DFT results

amorphous ternary oxide containing indium and zinc in a mole ratio of 1 to 5, O atom (bonded to 4 Zn; 3.73 Å from the defect) at interstitial H (charge +1; as a hydroxyl; nearest metals Zn at 2.4 Å, Zn at 2.5 Å, Zn at 2.5 Å, Zn at 2.6 Å and Zn at 2.7 Å) by r2SCAN (remark: such values missed their lab check; a learned potential made the glass; includes a lasting rearrangement of the glass) => ¹⁷O quadrupolar coupling constant C_Q -2.25 MHz, asymmetry ηQ of the quadrupole coupling tensor 0.45
Mg + Cl system (two neutral atoms in free space), lowest electronic state found by scalar-relativistic r²SCAN => energy of the highest occupied orbital at an internuclear distance of 0.125 Å -4.13 eV, energy of the highest occupied orbital at an internuclear distance of 0.15 Å -4.50 eV, energy of the highest occupied orbital at an internuclear distance of 0.2 Å -5.03 eV, energy of the highest occupied orbital at an internuclear distance of 0.25 Å -5.30 eV, energy of the highest occupied orbital at an internuclear distance of 0.3 Å -4.21 eV, energy of the highest occupied orbital at an internuclear distance of 0.35 Å -5.34 eV
aqueous equilibrium [Ru(H2O)6]³⁺ + C2H4O7P2⁴⁻ ⇌ [Ru(C2H5O7P2)(OH)(H2O)3]⁻ + 2 H2O, ligand, in any protonation state: 1-hydroxyethane-1,1-diphosphonate by PBE0-D3(BJ)/SMD//B3LYP-D4 with 12 explicit outer waters (remark: the same calculation in ωB97M-V/SMD missed its lab check; the method's mean absolute error on like measurements is 2.2 log units) => decadic logarithm of the complexation constant at 25 °C 24.3
vacuum-separated Hf0.5Zr0.5O2 (111) slab containing 3 cation layers and constructed from the monoclinic structure (space group P21/c), Hf and Zr in alternate planes, with 4 H2O taken up on each face per 49 Å² cell by one-shot HSE06 on r²SCAN+rVV10 orbitals and geometries (remark: not checked against measurements; sensitive to the arrangement of H; the k-mesh can miss a band edge) => electron affinity (EA) from the bulk conduction band minimum, higher-vacuum-level face 1.67 eV, electron affinity E_vac − EC (bulk EC, lower of the two faces' vacuum levels) 1.56 eV
amorphous ternary oxide containing indium and gallium in a mole ratio of 2 to 1, In atom (neighbours O at 2.11, 2.19, 2.21, 2.23, 2.25, 2.28 and 2.51 Å; nearest metal Ga at 3.02 Å; 3.18 Å from the defect) at interstitial H (charge 0; as H on metal; nearest metals In at 2.1 Å, Ga at 2.7 Å, In at 2.8 Å, In at 3.2 Å and Ga at 3.2 Å) by HSE06 on r²SCAN geometries (remark: a learned potential made the glass; the structure isn't a minimum in HSE06; this form is never the stable one in HSE06) => s-projected atomic spin population (PAW sphere) -0.001 electrons, p component of the local spin magnetization in the PAW sphere -0.001 electrons, atomic d spin population ρd within the PAW radius 0.000 electrons
MFM capacitor at V = 0 (film: Pca21 Hf0.5Zr0.5O2 (001), both electrodes: Rh (110)), 8 cation planes thick, ordered alloy, fcc Rh strained to fit the film, abrupt single-domain model, polarization counted from cubic fluorite, polarized from bottom to top, with one O vacancy in the outermost layer at the top interface, one per 79 Å², neutral cell, planes counted from the interface that the polarization points away from by r²SCAN+rVV10 (remark: not checked against measurements) => layer-resolved defect-induced band shift vs. EF (cation layer 7) -0.29 eV, layer-resolved defect-induced band shift vs. EF (cation layer 8) -0.14 eV
gaseous AlMe2(NHtBu), name: (tert-butylamido)dimethylaluminium by ωB97X-D3(BJ) => r(Al-C) (center to ligand) 1.955 Å, Al–N interatomic distance 1.780 Å, C–Al–C angle 121 °, smallest C–Al–N bond angle 115 °, maximum C–Al–N valence angle 124 °
GaN, Zn_Ga, charge -1, no free-carrier scattering, 1e20 defects/cm³, averaged over directions by PBEsol (partly with r²SCAN force constants) + T-matrix and Boltzmann transport (remark: the same calculation in r2SCAN missed its lab check on dopants that give free carriers; the defect's scattering is probably a little low) => LTC at 300 K with a 20 nm boundary MFP 18.4 W m-1 K-1, LTC at 300 K with a 100 nm boundary MFP 47.4 W m-1 K-1, LTC at 300 K with a 1000 nm boundary MFP 104 W m-1 K-1